First-principles data

r²SCAN run on CsNa₆Hg₄ (P6̄m2) finished: lowest plasma energy Ep over electric-field directions = 1.85 eV, median-to-maximum ratio of the plasma frequencies along the three principal axes = 0.64, solar absorptivity of a planar surface = 28 %, luminous transmittance in daylight (10 nm film) = 56 %, plasmonic quality factor −ε1/ε2 at 350 nm = 0.90, R at 350 nm = 40 %
r²SCAN run on MnP-type platinum monogermanide (Pnma), wavelength: 1064, thickness: 10 finished: lowest plasma energy Ep over electric-field directions = 4.28 eV, median-to-maximum ratio of the plasma frequencies along the three principal axes = 0.88, R at 1064 nm = 55 %, plasmonic quality factor −ε1/ε2 at 1064 nm = 0.14, CIELAB lightness = 76, a* value = -1
r²SCAN run on Sr₃Al₂Ge₂ (Immm) finished: lowest plasma energy Ep over electric-field directions = 0.72 eV, median-to-maximum ratio of the plasma frequencies along the three principal axes = 0.90, solar absorptivity of a planar surface = 59 %, luminous transmittance in daylight (10 nm film) = 28 %, plasmonic quality factor −ε1/ε2 at 633 nm = 0.00, R at 633 nm = 42 %
r²SCAN run on Ti₂NbO₆ (P4₂/mnm) finished: lowest plasma energy Ep over electric-field directions = 2.62 eV, median-to-maximum ratio of the plasma frequencies along the three principal axes = 0.90, solar absorptivity of a planar surface = 75 %, luminous transmittance in daylight (10 nm film) = 95 %, plasmonic quality factor −ε1/ε2 at 633 nm = 0.00, R at 633 nm = 9 %